Simulation summary

With r2SCAN+rVV10, we obtain for an inhibitor layer of (dimethylamino)dimethyl(3,3,3-trifluoropropyl)silane (bound by SiMe2(C2H4CF3)(NMe2) → SiC7H15NF3* + ½ H2) on bare TiN(100) (1.78 nm² cell, 0.6 molecules per nm²) (remark: this layer may not form) a Φ of 2.73 eV.
Calculations on an inhibitor layer of CF3C2H4SH (bound by CF3C2H4SH → C3H4SF3* + ½ H2) on bare Cu(111) slab (inhibitor coverage 0.7 nm⁻² (molecules), 1.48 nm² cell) with r2SCAN+rVV10 yield a Φ of 4.85 eV.
With r2SCAN+rVV10, we obtain for a model ruthenium native oxide, disordered RuO$_{2}$ on Ru(0001), OH density 3.8 per nm² (1.57 nm² supercell) (remark: one patch of a glass that a learned potential made; the reference surface relaxed to a lower form) a Φ of 5.56 eV.
With r2SCAN+rVV10, we obtain for a full inhibitor layer of imidazole (bound by imidazole → C3H3N2* + ½ H2) on bare Ru(0001) (1.57 nm² cell, 4.4 molecules per nm²) (remark: this form may be reached only by further steps) a Φ of 4.56 eV.